Simulation summary

crystal  symmetry  case  theory  remark  result
gaseous GeCl4(SMe2)  -  -  PBE0-D3(BJ)  -  dipole moment 1.90 D; E_HOMO -6.46 eV; theoretical HOMO-LUMO energy gap 4.04 eV; ZPE correction to the electronic energy 216.0 kJ mol⁻¹; standard entropy S° at 298 K 502 J/(mol K); calculated harmonic wavenumber of the strongest IR absorption band 455 1/cm
S-loss channel forming MoCl⁻ in DEA to gaseous MoSCl  -  -  CCSD(T)//ωB97X-D3(BJ)  not checked against measurements; some of this molecule's thresholds have a large triples correction; a ground state's spin is unsure  thermochemical threshold Eth(0 K) 3.27 eV
fluorine at the coincidence-lattice interface of rhodium (111) with the nitrogen-terminated (111) face of TiN  -  substitutional at the Rh site under greatest compression, 1.00 nm² per solute, 16:13 supercell matching, rotation 13.9°, in-plane strain in TiN of -0.4% and -0.4%  DFT-r2SCAN  not checked against measurements; an idealized interface, with no sites tried inside the TiN; a lower, rearranged form isn't counted  impurity segregation energy with respect to the substitutional position in bulk Rh (negative = attractive) -1.47 eV
MoI4(g) → Mo(s) + 2 I2(g)  -  -  RPBE//rev-vdW-DF2  this method missed its lab check, putting depositions too far uphill  E_elec(products) − E_elec(reactants) 1.28 eV; Gibbs reaction energy at 200 °C, all gases at 1 bar each 0.78 eV; Gibbs reaction energy at 300 °C, all gases at 1 bar each 0.69 eV; Gibbs reaction energy at 400 °C, all gases at 1 bar each 0.60 eV
a-SiO2 with a surface Si-CH3 concentration of 4.1 × 10¹⁴ cm⁻²  -  etch step (*O)3Si(CH3) + HF(g) + NH3(g) → (*O)2SiF(CH3) + *OH + NH3(g) (HF breaking the Si-O back bond, with NH3 as the proton's relay), initial d(Si-O) = 1.61, 1.64, 1.66 Å and d(Si-C) = 1.84 Å at the reacting Si, 1.66 Å bond broken, cell area 1.45 nm²  HSE06-D3(BJ)//r2SCAN+rVV10  may include the release of crowding strain; one patch of a glass that a learned potential made; one site of one small amorphous model  theoretical thin-slab band gap including surface states after the reaction step and removal of any gaseous product 6.69 eV; highest occupied energy level of the slab relative to vacuum after the reaction step and removal of any gaseous product -7.77 eV; lowest unoccupied energy level of the slab relative to vacuum after the reaction step and removal of any gaseous product -1.08 eV
gaseous ReO  -  name: rhenium monoxide  PBE0-D3(BJ)//ωB97X-D3(BJ)  not checked against measurements; a ground state's spin is unsure; lacks the spin-orbit correction  IE_ad 8.23 eV; vertical electron affinity EA_v 1.58 eV; adiabatic electron affinity (AEA) 1.67 eV
monoclinic ZrO2  P21/c  Cu on Zr's site, charge 0, spin 1/2, about C1 symmetry, nucleus: Zr with 7 O at 2.05 to 2.28 Å, 2.11 Å from the atom with the most spin  DD-PBE0 on HSE06 geometries  hardly checked against measurements for such a metal; the isotropic part lacks core polarization  ⁹¹Zr dipolar hyperfine term T (A∥ = a_iso + 2T) 0.54 MHz
Nb substituting for B in free-standing single-layer h-BN  -  -  rev-vdW-DF2  such values missed their lab check  transition level ε(+/2+) measured from the VBM -1.58 eV; ε(+2/+1) − E_vac -7.55 eV; transition level ε(0/+) measured from the VBM 1.32 eV; ε(+1/0) − E_vac -4.65 eV